First-principles data

## intermetallic MnNi4Pt5 (Pmmm, orthorhombic)
r²SCAN results
formation energy from the elements: -0.24 eV atom⁻¹

## yttrium cobalt iridium boride Y2Co2IrB6 (Cmmm, orthorhombic)
r²SCAN results
formation energy from the elements: -0.60 eV atom⁻¹

## PdAg4Au3 (C2/m)
r²SCAN results
formation energy from the elements: -0.08 eV atom⁻¹

## magnesium iridium arsenide MgIrAs (P-62m, hexagonal)
r²SCAN results
formation energy from the elements: -0.48 eV atom⁻¹